Within DFT (PBEsol), Se substituting for P (next to 1 Al and 3 In) in In2AlP2Sb in P3m1 (1 in 8) is found to have a substitution energy of 0.19 eV.
An aluminum-for-copper substitution (Al_Cu) in CuSnO₂ in P4mm, no. 99 (site fraction 1/8) was studied in PBE+D3(BJ), where its substitution energy equals -4.38 eV.
Within SevenNet-0 (machine-learned potential), an arsenic-for-oxygen substitution (As_O) in sinoite (Si₂N₂O) (site fraction 1/6) is found to have a substitution energy of 7.19 eV.
Within optB88-vdW, a lead-for-aluminum substitution (Pb_Al) (next to 4 Pt) in Al₈CuPt₃ in Cmmm, no. 65 (site fraction 1/16) (remark: doubtful: it includes the strain energy of another functional's geometry) is found to have a substitution energy of 2.24 eV.
Within PET-OMAD-S (machine-learned potential), a selenium-for-sulfur substitution (Se_S) (site 2 of 4) in GeSb₂S₄ in R3m, no. 160 (site fraction 1/16) (remark: doubtful: it includes the strain energy of another functional's geometry) is found to have a substitution energy of -0.04 eV.
K substituting for Cs in CsRb3H4 in Pm-3m (1 in 4) was studied in DFT (PBEsol), where its substitution energy equals -0.12 eV.
Nb substituting for Mo in beta-MoSi2 in P6222 (1 in 9) was studied in PBE+rVV10L (remark: doubtful: it includes the strain energy of another functional's geometry), where its substitution energy equals -0.22 eV.
Within DFT (PBEsol), a tin-for-silicon substitution (Sn_Si) (site 1 of 3) in Ge₄Si₃C in R3m, no. 160 (site fraction 1/12) is found to have a substitution energy of -0.93 eV.
Within DFT (PBE), a calcium-for-sodium substitution (Ca_Na) in elpasolite InNaCs₂F₆ (site fraction 1/4) is found to have a substitution energy of -0.85 eV.
An antimony-for-phosphorus substitution (Sb_P) in Ru₂LaP₂ in I4/mmm, no. 139 (site fraction 1/10) was studied in MACE-MPA-0 (machine-learned potential), where its substitution energy equals 1.33 eV.
Within r2SCAN meta-GGA, a hafnium-for-niobium substitution (Hf_Nb) in Nb₂TaP₃ in P6̄m2, no. 187 (site fraction 1/8) (remark: doubtful: it includes the strain energy of another functional's geometry) is found to have a substitution energy of -0.05 eV.
Within PBE+D3(BJ), a phosphorus-for-sulfur substitution (P_S) (next to 2 Nb and 1 W) in WNbS₂Se₂ in Cm, no. 8 (site fraction 1/12) is found to have a substitution energy of 1.91 eV.
Within MACE-MPA-0 (machine-learned potential), a tantalum-for-niobium substitution (Ta_Nb) in NbLuSe₄ in P6̄m2, no. 187 (-1% biaxial strain in the (0001) plane, 1/4 doping) (remark: doubtful: it includes the strain energy of another functional's geometry) is found to have a substitution energy of -0.01 eV.
A bismuth-for-hafnium substitution (Bi_Hf) in TaHfTe₄ in P3̄m1, no. 164 (site fraction 1/4) was studied in r²SCAN+D3(BJ), where its substitution energy equals 3.41 eV.
Hf substituting for Y in rock-salt YSb in Fm-3m (1 in 16) was studied in PET-MAD-S 1.6 (machine-learned potential), where its substitution energy equals 1.91 eV.
Within PET-OMAD-S (machine-learned potential), a germanium-for-gallium substitution (Ge_Ga) in GaV₆Si in Pm3̄, no. 200 (site fraction 1/4) is found to have a substitution energy of -0.75 eV.
An yttrium-for-lanthanum substitution (Y_La) (12-fold site) in orthorhombic Ti₂La₂O₇ in Cmc2₁, no. 36 (site fraction 1/8) was studied in DFT (PBEsol), where its substitution energy equals -0.21 eV.
Within MACE-MPA-0 (machine-learned potential), a sulfur-for-nitrogen substitution (S_N) (next to 3 Ga and 3 Y) in GaScYN₃ in P3m1, no. 156 (-3% biaxial strain in the (0001) plane, 1/12 doping) is found to have a substitution energy of 1.57 eV.
A lead-for-aluminum substitution (Pb_Al) in ordered In₀.₅Al₀.₅P in P3m1, no. 156 (site fraction 1/9) was studied in PET-OMat-S (machine-learned potential), where its substitution energy equals 1.98 eV.
A tellurium-for-arsenic substitution (Te_As) (site 2 of 3) in ordered AlAs₀.₇₅Sb₀.₂₅ in R3m, no. 160 (site fraction 1/12) was studied in DFT (PBE) (remark: doubtful), where its substitution energy equals 1.01 eV.
Within DFT (PBEsol), Ge substituting for Sb in MgAgSb in F-43m (1 in 8) (remark: doubtful) is found to have a substitution energy of 0.42 eV.
N substituting for O in SnOS in P213 (1 in 16) was studied in PBE+D3(BJ) (remark: doubtful: it includes the strain energy of another functional's geometry), where its substitution energy equals 4.03 eV.
A selenium-for-sulfur substitution (Se_S) in MnS in R3̄m, no. 166 (site fraction 1/14) was studied in DFT (PBE) (remark: doubtful: it includes the strain energy of another functional's geometry), where its substitution energy equals 0.45 eV.
A fluorine-for-oxygen substitution (F_O) (4-fold site) in HInO₂ in Pmn2₁, no. 31 (site fraction 1/16) was studied in r2SCAN meta-GGA, where its substitution energy equals 0.07 eV.